Task: estimate the PBE0 result for ordered Al0.6In0.4As [#44].
Answer: bulk modulus B 69 GPa

Q: What does r2SCAN give for CrSrF6 [#148]?
A: The net spin moment is 0.25 μ_B/atom.

Task: estimate the LDA result for HfO2 [P-3m1].
Answer: softest optical mode frequency at q = 0 (negative if unstable) 307.4 1/cm

Task: estimate the BEEF-vdW result for BiAu [#63].
Answer: DOS within ~0.2 eV of E_F 0.516 states/eV per atom and average Fermi velocity 6.974 10⁵ m/s